DFT results

Task: estimate the r2SCAN result for ZrMoSi [No. 189].
Answer: ΔEf -0.7 eV/atom

Q: What does PBE give for AcSiBr [No. 164]?
A: The ΔEf is -1.3 eV/atom.

Q: What does r2SCAN give for Li3Co2Ge2 [R-3m]?
A: The ΔEf is -0.2 eV/atom.

Task: estimate the PBEsol result for SbAsF6 [Fdd2].
Answer: ΔEf -2.2 eV/atom

Q: What does r2SCAN give for Cs2AgLaF6 [No. 225]?
A: The ΔEf is -3.1 eV/atom.

Q: What does r2SCAN give for CuZnS4 [No. 14]?
A: The ΔEf is -0.3 eV/atom.

Task: estimate the r²SCAN+rVV10 result for Cd3AsBr3 [No. 6].
Answer: ΔEf -0.7 eV/atom

Q: What does r²SCAN+rVV10 give for Rb4Hg3Sn3F18 [No. 12]?
A: The ΔEf is -2.6 eV/atom.